Simulation summary

Q: What does transition-state theory on r2SCAN+rVV10 give for one adsorbed Ir atom on a (111)-oriented Cu substrate compressed by 1.5% along both in-plane directions (remark: not checked against measurements; only a scale, as the barrier is under 3 kT)?
A: The rate per path of hopping in the easiest direction (25 °C) is 1.6e+11 s⁻¹, the rate per path of hopping in the easiest direction (100 °C) is 2.6e+11 s⁻¹, the rate per path of hopping in the easiest direction (250 °C) is 4.7e+11 s⁻¹ and the rate per path of hopping in the easiest direction (400 °C) is 6.4e+11 s⁻¹.

Task: estimate the transition-state theory on HSE06//r2SCAN+rVV10 with r2SCAN+rVV10's prefactor result for a single Mo adatom on monolayer MoS2 under 1.5% of biaxial tension (remark: the same calculation in r2SCAN+rVV10 missed its lab check on barriers; the adatom is metastable, as it's lower once it enters or rearranges the surface; assumes that the spin changes freely along the path).
Answer: rate per path of hopping in the easiest direction (25 °C) 4.1e+08 s⁻¹, rate per path of hopping in the easiest direction (100 °C) 3.4e+09 s⁻¹, rate per path of hopping in the easiest direction (250 °C) 3.8e+10 s⁻¹ and rate per path of hopping in the easiest direction (400 °C) 1.5e+11 s⁻¹